Formula, Space group, Functional, Remark, InN–InAs mixing energy (Fm-3m endmembers as reference) [meV per atom]
In2AsN, P4/mmm, r²SCAN, doubtful: the cell and its end members may not have kept one structure, 464.9